Calculated properties

indium zinc oxide (amorphous, 5 In per 1 Zn), In atom (bonded to 5 O; 3.27 Å from the defect) at interstitial H (charge -1; as H on metal; nearest metals In at 1.9 Å, In at 1.9 Å, In at 3.1 Å, In at 3.3 Å and Zn at 3.4 Å) by HSE06 on r²SCAN geometries (remark: such values missed their lab check, which had only other elements; a learned potential made the glass; usually not the lowest form at this charge) → C_Q (e²qQ/h) of ¹¹⁵In 207 MHz
indium gallium oxide (amorphous, 2 In per 1 Ga), In atom (bonded to 6 O; 2.54 Å from the defect) at interstitial H (charge +1; as a hydroxyl; nearest metals In at 2.5 Å, In at 2.5 Å, In at 2.6 Å, In at 2.9 Å and Ga at 3.0 Å) by r2SCAN meta-GGA (remark: such values missed their lab check, which had only other elements; a learned potential made the glass) → C_Q (e²qQ/h) of ¹¹⁵In -159 MHz, asymmetry parameter of the nuclear quadrupole interaction 0.62
In-Ga-Zn oxide (amorphous, 2:1:2 metal atomic ratio), In atom (bonded to 6 O; 2.65 Å from the defect) at interstitial H (charge -1; as a hydroxyl; nearest metals In at 2.6 Å, Zn at 2.6 Å, Zn at 2.6 Å, In at 2.7 Å and In at 2.8 Å) by r2SCAN meta-GGA (remark: such values missed their lab check, which had only other elements; a learned potential made the glass; it may ionize in a larger cell; metals trap two of the electrons, and in HSE06 such forms are almost never as stable as charge +1) → C_Q (e²qQ/h) of ¹¹⁵In 232 MHz, asymmetry parameter of the nuclear quadrupole interaction 0.34
In-Ga-Zn oxide (amorphous, 3:1:1 metal atomic ratio), In atom (bonded to 4 O; to 5 O without the defect; 2.41 Å from the defect) at an O vacancy with one H 2.2 Å away (charge -1; as H on metal; the missing O was bonded to 2 In and 1 Zn; the metals nearest to the vacant site are In at 1.6 Å, Zn at 1.7 Å, In at 2.4 Å, Ga at 3.3 Å and In at 3.5 Å) by HSE06 on r²SCAN geometries (remark: such values missed their lab check, which had only other elements; a learned potential made the glass; it may ionize in a larger cell; metals trap two of the electrons, and in HSE06 such forms are almost never as stable as charge +1) → C_Q (e²qQ/h) of ¹¹⁵In 380 MHz
amorphous In₂O₃, In atom (with a share of the trapped electrons; neighbours O at 2.09, 2.14, 2.21 and 2.22 Å; nearest metal In at 3.16 Å; 4.34 Å from the defect) at interstitial H (charge -1; as a hydroxyl; nearest metals In at 2.5 Å, In at 2.7 Å, In at 2.8 Å, In at 2.9 Å and In at 2.9 Å) by r2SCAN meta-GGA (remark: such values missed their lab check, which had only other elements; a learned potential made the glass; it may ionize in a larger cell; metals trap two of the electrons, and in HSE06 such forms are almost never as stable as charge +1; includes a lasting rearrangement of the glass) → C_Q (e²qQ/h) of ¹¹⁵In 224 MHz, asymmetry parameter of the nuclear quadrupole interaction 0.29
In-Ga-Zn oxide (amorphous, 4:1:1 metal atomic ratio), In atom (bonded to 5 O at 2.06 to 2.52 Å), defect-free, quenched sample 6 by r2SCAN meta-GGA (remark: such values missed their lab check, which had only other elements; a learned potential made the glass) → C_Q (e²qQ/h) of ¹¹⁵In -204 MHz, asymmetry parameter of the nuclear quadrupole interaction 0.72
amorphous In-Ga oxide (In:Ga = 1:1), In atom (neighbours O at 2.07, 2.09, 2.21, 2.22, 2.26 and 2.47 Å; nearest metal Ga at 2.95 Å; 3.39 Å from the defect) at an O vacancy (charge +2; the missing O was bonded to 1 In and 2 Ga; nearest metals Ga at 1.8 Å, Ga at 2.3 Å, In at 2.5 Å, In at 3.1 Å and In at 3.4 Å) by r2SCAN meta-GGA (remark: such values missed their lab check, which had only other elements; a learned potential made the glass) → C_Q (e²qQ/h) of ¹¹⁵In -285 MHz, asymmetry parameter of the nuclear quadrupole interaction 0.32
In-Ga-Zn oxide (amorphous, 10:1:1 metal atomic ratio), In atom (neighbours O at 2.13, 2.17, 2.27 and 2.34 Å; H at 1.84 and 1.87 Å; nearest metal In at 2.96 Å; 1.81 Å from the defect) at an O vacancy holding two H (charge 0; as two H on metals; the missing O was bonded to 2 In and 1 Ga; nearest metals In at 1.8 Å, In at 2.1 Å, Ga at 2.9 Å, In at 3.2 Å and In at 3.5 Å) by HSE06 on r²SCAN geometries (remark: such values missed their lab check, which had only other elements; a learned potential made the glass) → C_Q (e²qQ/h) of ¹¹⁵In -248 MHz, asymmetry parameter of the nuclear quadrupole interaction 0.23